Calculated properties

bixbyite indium oxide, complex formed by an In-site vacancy and a substitutional F impurity at the O site, charge -1, spin 1/2, on the In site with 6 O at a mean 2.19 Å, about C1 symmetry, nucleus: In with 6 O at 2.11 to 2.27 Å, 2.27 Å from the atom with the most spin by r2SCAN on HSE06 geometries (remark: this charge is never the stable one; the sign means little, as η is near 1) => ¹¹⁵In nuclear quadrupole coupling constant -186 MHz
IGZO (InGaZnO₄) (No. 10), complex formed by an In-site vacancy and a substitutional W impurity at the In site, Ga and Zn ordered in rows, charge +2, spin 1, on the In site with 6 O at a mean 2.19 Å and the In site with 6 O at a mean 2.19 Å, about C2 symmetry, nucleus: In with 6 O at 2.11 to 2.22 Å, 2.22 Å from the atom with the most spin, mean of 2 alike by PBEsol on HSE06 geometries => ¹¹⁵In nuclear quadrupole coupling constant 148 MHz, integrated spin magnetization in the atom's Voronoi volume -0.004 electrons